silicon at the coincidence-lattice interface of rhodium (111) with the (0001) face of β-phase Si₃N₄, A = 1.56 nm² per solute, coincidence lattice of 25:3 surface meshes, azimuthal rotation 30°, Si₃N₄ strained by 2% and 2% by r²SCAN (remark: not checked against measurements; an idealized interface, with no sites tried inside the Si3N4; the host has moments that may be an artifact; includes a transfer of charge that parted faces wouldn't have) → E_seg^FS, solute from a bulk substitutional site in Rh to the Si₃N₄ fracture surface (negative = binding) 1.48 eV
fcc Rh Σ9 (114)[1-10] symmetrical tilt grain boundary with Al impurity, 1 solute atom per 1.23 nm² by r²SCAN (remark: not checked against measurements; the host has moments that may be an artifact; the fracture surfaces are metastable) → surface binding energy of the solute relative to a substitutional site in bulk Rh, negative for binding, at the most stable site on either fracture surface -0.45 eV
P at the Rh(111)/TiN(111) coincidence interface with Ti-terminated TiN, A = 1.00 nm² per solute, coincidence lattice of 16:13 surface meshes, azimuthal rotation 13.9°, TiN strained by -0.4% and -0.4% by r²SCAN (remark: not checked against measurements; an idealized interface, with no sites tried inside the TiN; the conductor would break within itself first) → surface segregation energy E_seg^surf relative to substitution in bulk Rh, solute on the Rh fracture surface (negative if bound) -1.88 eV